DFT results

CsNp2Cl6 (space group C2/m, monoclinic) by r2SCAN+rVV10 => magnetic moment at the Np site 3.91 Bohr magnetons
Co2Ni6Cu3 (space group R-3m, rhombohedral) by r2SCAN meta-GGA => magnetic moment at the Co site 2.00 Bohr magnetons
Na6TiI8 (space group R-3m, rhombohedral) by r2SCAN+U+rVV10 => magnetic moment at the Ti site 1.74 Bohr magnetons
Cs3UCl7 (space group Cm) by r2SCAN+U => magnetic moment at the U site 1.88 Bohr magnetons
K3Ba2NpO6 (space group C2/m, monoclinic) by r2SCAN+U => magnetic moment at the Np site 1.88 Bohr magnetons
BaEu2VO5 (space group Immm, orthorhombic) by r2SCAN+U => magnetic moment at the Eu site 6.37 Bohr magnetons, magnetic moment at the V site 1.36 Bohr magnetons
Tl2CeNp2Se6 (space group C2/m) by r2SCAN+rVV10 => magnetic moment at the Ce site 0.83 Bohr magnetons, magnetic moment at the Np site 3.48 Bohr magnetons
Hf3CoRhCuAl3 (space group P-6, hexagonal) by r2SCAN meta-GGA => magnetic moment at the Hf site -0.05 Bohr magnetons, magnetic moment at the Co site 0.90 Bohr magnetons, magnetic moment at the Rh site -0.09 Bohr magnetons
Sc6PuO12 (space group R-3, rhombohedral) by r2SCAN meta-GGA => magnetic moment at the Pu site 2.01 Bohr magnetons
Cs2RbPu3F12 (space group R-3m, rhombohedral) by r2SCAN+U => magnetic moment at the Pu site 4.31 Bohr magnetons
Fe6Ni5Pd (space group Cmmm, orthorhombic) by r2SCAN meta-GGA => magnetic moment at the Pd site 0.32 Bohr magnetons
La4CuN2 (space group Cmcm, orthorhombic) by r2SCAN meta-GGA => magnetic moment at the Cu site 0.03 Bohr magnetons